Computed values

Compound, Symmetry, Method, Remark, Calculated E_g [eV]
orthorhombic SrPdO₃, "Pnma, orthorhombic", HSE06, -, 1.27
monoclinic TlGaO₂(OH)₂, "P2₁/m, monoclinic", an optimally tuned hybrid with spin-orbit coupling, -, 3.25
monoclinic ordered Ge₀.₂Si₀.₈C, "P2₁, monoclinic", HSE06, -, 3.22
In4AlSbAs4, I-4, HSE06, -, 0.75
MnNi15Cu4, P-1, r²SCAN, -, 0.00
triclinic Sm₄Cd₂PdPtO₁₂, "P1̄, triclinic", HSEsol, 4f levels left out, 2.75
Zr4V4Ge3Si, P4mm, r²SCAN, -, 0.00
orthorhombic GdLu₂H₃O₃, "Imm2, orthorhombic", r²SCAN, -, 3.84